First-principles data

Task: estimate the transition-state theory on HSE06-D3(BJ)//r2SCAN+rVV10 result for the reaction O-H* + Hf(NMe2)4 → O-Hf(NMe2)3* + HNMe2 (Hf(NMe2)4 = tetrakis(dimethylamido)hafnium) at a full inhibitor layer of dichlorodimethylsilane (bound by SiMe2Cl2 + H* → SiC2H6Cl* + HCl; 2.8 per nm²) on a-SiO2 (4.1 OH/nm²) (supercell area 1.45 nm², p_gas = 10 Pa) (remark: not checked against measurements; from a constrained structure, not a true saddle; one patch of a glass that a learned potential made; the slab has a lower form; with estimated vibrations).
Answer: log10(r_net / s⁻¹) per site at 150 °C, competing reactions neglected -0.7, log10(r_net / s⁻¹) per site at 250 °C, competing reactions neglected -1.6 and log10(r_net / s⁻¹) per site at 350 °C, competing reactions neglected -2.2